Computed values

We ran PBEsol+D3(BJ) on Ba$_{2}$HF$_{3}$ (space group R3m) and found that its calculated widest gap near the Fermi level is 4.025 eV and its calculated gap between filled and empty levels is 4.025 eV.

When MnCo$_{2}$(0001) surface (space group P$\bar{3}$m1) (slab thickness = 5.9 Å) is calculated with PET-OMat-S (machine-learned potential), the surface energy is 2.17 J/m².

We ran LDA on Sn replacing Ga in CdInGaSe$_{4}$ (space group I$\bar{4}$) (1 out of 5) (remark: doubtful: the moment doesn't fit the electron count, so bands are partly filled on this k-mesh) and found that its net spin moment of the cell is 0.745 μB and its largest spin moment on one atom is 0.128 μB.

When Sb substituting for Si in zinc-blende SiGe (space group F-43m) (1 in 27) is calculated with PBE, the calculated widest gap near the Fermi level is 0.560 eV and the calculated gap between filled and empty levels is 0.000 eV. When Si0.5Ge0.5 (alloy, amorphous) is measured, the optical gap is 1.45 eV (film, hydrogenated a-Si,Ge:H, about 50 at.% Ge, glow discharge, Tauc plot).